Simulation summary

crystal  space group  system  functional  shortest He-N distance [Å]  shortest He-Al distance [Å]  distance of He from the nearest ideal Ti site (a vacated one) [Å]
AlTiN₂  I4₁/amd, No. 141  He at a vacancy trap on the Al sublattice, He with 6×N and 4×Al neighbours, one Ti shifted from its own site to an Al site  r²SCAN  2.17  2.81  0.00